First-principles data

formula & case & method & remark & result \\
\hline
aminated monoclinic HfO2(001), with 3.8 bridging NH2 and 3.8 bridging OH per nm² & surface Hf atom (bonded to 5 O and N, and to O of the adsorbate; 1.2 Å below the adsorbate-free surface's top heavy atom) beside intact adsorbed acetylacetone (enol), coverage 0.95 per nm² & r2SCAN ΔSCF on r2SCAN+rVV10 geometries & its lab check passed, but had no case like this; the surface is metastable, as it has a lower form; at best metastable, as a reacted form is lower; less sure for a transition metal in a compound & Hf 4f7/2 relative binding energy (substrate line set to zero) -0.04 eV; Hf 4f7/2 CLS in the initial-state approximation, relative to the substrate peak -0.18 eV; final-state (screening) contribution to the Hf 4f7/2 binding energy shift from the substrate line 0.14 eV \\
hydroxylated (-111) surface of monoclinic ZrO2 with 4.5 bridging OH groups per nm² & Hf atom (bonded to 4 N, and to 2 O of the surface) of intact adsorbed Hf(NMe2)4, coverage 0.75 per nm² & HSE06 ΔSCF on r2SCAN+rVV10 geometries & not checked against measurements; a bond of the surface opens; less sure for a transition metal in a compound & ΔBE(Hf 4f7/2) vs. Hf bound to 4 N in Hf(NMe2)4(g) 0.26 eV \\
(SH + H)/Ge(100)-(2×1) (one pair per dimer, all SH on one side of the row) & Hf atom (in C6H18HfN3; bonded to 3 N, and to S of the surface) of the adsorbed product of the step S-H* + Hf(NMe2)4 → S-Hf(NMe2)3* + HNMe2, coverage 0.78 per nm² & HSE06 ΔSCF on r2SCAN+rVV10 geometries & not checked against measurements; the product may have lower forms; less sure for a transition metal in a compound & ΔBE(Hf 4f7/2) vs. Hf bound to 4 N in Hf(NMe2)4(g) -0.01 eV \\